Calculated properties

According to PBEsol, GaSc₂Zn [P4/mmm] has a direction-averaged resistivity scaling figure of merit (ρ0λ) of 14.38 10⁻¹⁶ Ω m², a (ρλ)_ab of 14.22 10⁻¹⁶ Ω m², a (ρλ)_c of 14.71 10⁻¹⁶ Ω m², a Poisson's ratio (Voigt–Reuss–Hill average) of 0.264, an isotropic aggregate VP of 5.374 km/s and a transverse elastic wave velocity in the polycrystal of 3.045 km/s.
According to PBEsol, GaPTi₂ [R3̄m] has a direction-averaged resistivity scaling figure of merit (ρ0λ) of 19.58 10⁻¹⁶ Ω m², a (ρλ)_ab of 19.82 10⁻¹⁶ Ω m², a (ρλ)_c of 19.11 10⁻¹⁶ Ω m², a Poisson's ratio (Voigt–Reuss–Hill average) of 0.339, an isotropic aggregate VP of 5.834 km/s and a transverse elastic wave velocity in the polycrystal of 2.877 km/s.
According to PBEsol, LaSr [P6̄m2] has a direction-averaged resistivity scaling figure of merit (ρ0λ) of 17.16 10⁻¹⁶ Ω m², a (ρλ)_ab of 20.84 10⁻¹⁶ Ω m², a (ρλ)_c of 12.67 10⁻¹⁶ Ω m², a Poisson's ratio (Voigt–Reuss–Hill average) of 0.289, an isotropic aggregate VP of 2.748 km/s and a transverse elastic wave velocity in the polycrystal of 1.498 km/s.
According to PBEsol, marcasite-type As₂Ni (remark: doubtful: two programs disagree under PBEsol) has a direction-averaged resistivity scaling figure of merit (ρ0λ) of 14.05 10⁻¹⁶ Ω m².
According to PBEsol, TiIrPt2 [P4/mmm] has a direction-averaged resistivity scaling figure of merit (ρ0λ) of 10.94 10⁻¹⁶ Ω m², a (ρλ)_ab of 12.45 10⁻¹⁶ Ω m², a (ρλ)_c of 8.798 10⁻¹⁶ Ω m², a Poisson's ratio (Voigt–Reuss–Hill average) of 0.269, an isotropic aggregate VP of 5.260 km/s and a transverse elastic wave velocity in the polycrystal of 2.956 km/s.
According to PBEsol, GaTiZr₂ [P4/mmm] has a direction-averaged resistivity scaling figure of merit (ρ0λ) of 12.55 10⁻¹⁶ Ω m², a (ρλ)_ab of 11.94 10⁻¹⁶ Ω m², a (ρλ)_c of 13.96 10⁻¹⁶ Ω m², a Poisson's ratio (Voigt–Reuss–Hill average) of 0.278, an isotropic aggregate VP of 5.327 km/s and a transverse elastic wave velocity in the polycrystal of 2.952 km/s.
According to PBEsol, CuInNi₂ [P4/mmm] has a direction-averaged resistivity scaling figure of merit (ρ0λ) of 15.55 10⁻¹⁶ Ω m², a (ρλ)_ab of 19.80 10⁻¹⁶ Ω m², a (ρλ)_c of 10.88 10⁻¹⁶ Ω m², a Poisson's ratio (Voigt–Reuss–Hill average) of 0.312, an isotropic aggregate VP of 5.206 km/s and a transverse elastic wave velocity in the polycrystal of 2.721 km/s.
According to PBEsol, Ga₂PtSr [R3̄m] has a direction-averaged resistivity scaling figure of merit (ρ0λ) of 11.07 10⁻¹⁶ Ω m², a (ρλ)_ab of 8.681 10⁻¹⁶ Ω m², a (ρλ)_c of 24.60 10⁻¹⁶ Ω m², a Poisson's ratio (Voigt–Reuss–Hill average) of 0.308, an isotropic aggregate VP of 3.686 km/s and a transverse elastic wave velocity in the polycrystal of 1.940 km/s.
According to PBEsol, LaNiY₂ [P4mm] has a direction-averaged resistivity scaling figure of merit (ρ0λ) of 13.30 10⁻¹⁶ Ω m², a (ρλ)_ab of 11.88 10⁻¹⁶ Ω m², a Poisson's ratio (Voigt–Reuss–Hill average) of 0.358, an isotropic aggregate VP of 3.403 km/s, a transverse elastic wave velocity in the polycrystal of 1.599 km/s and a Debye characteristic temperature from elastic data of 180.5 K.
At the PBEsol level, AgCd₂Nb [P4/mmm] shows a direction-averaged resistivity scaling figure of merit (ρ0λ) of 10.79 10⁻¹⁶ Ω m², a (ρλ)_ab of 8.955 10⁻¹⁶ Ω m², a (ρλ)_c of 18.30 10⁻¹⁶ Ω m², a Poisson's ratio (Voigt–Reuss–Hill average) of 0.364, an isotropic aggregate VP of 4.125 km/s and a transverse elastic wave velocity in the polycrystal of 1.909 km/s.
According to PBEsol, CdNZr₂ [R3m] has a direction-averaged resistivity scaling figure of merit (ρ0λ) of 15.60 10⁻¹⁶ Ω m², a (ρλ)_ab of 14.03 10⁻¹⁶ Ω m², a (ρλ)_c of 20.07 10⁻¹⁶ Ω m², a Poisson's ratio (Voigt–Reuss–Hill average) of 0.279, an isotropic aggregate VP of 5.367 km/s and a transverse elastic wave velocity in the polycrystal of 2.970 km/s.
At the PBEsol level, CuMgZn₂ [I4/mmm] shows a direction-averaged resistivity scaling figure of merit (ρ0λ) of 10.11 10⁻¹⁶ Ω m², a (ρλ)_ab of 9.476 10⁻¹⁶ Ω m², a (ρλ)_c of 11.67 10⁻¹⁶ Ω m², a Poisson's ratio (Voigt–Reuss–Hill average) of 0.365, an isotropic aggregate VP of 4.338 km/s and a transverse elastic wave velocity in the polycrystal of 1.998 km/s.